At the ωB97X-D3(BJ) level, the gas-phase oxidative addition Rh(EtCp)(CO) + GeH4 → RhH(EtCp)(GeH3)(CO) shows a Hirshfeld charge on Rh in the product of 0.24 e.
According to CCSD(T)//ωB97X-D3(BJ), the oxidative addition reaction IrCl3 + SiH2Cl2 → Ir(SiH2Cl)Cl4 in the gas phase (remark: the same calculation in ωB97M-V missed its lab check on transition metals' reaction enthalpies; a species has a lower, rearranged form; strong spin-orbit coupling is left out; an atom bridges the metal and another atom in the product) has a ΔH_rxn at 298 K of -19.6 kJ/mol.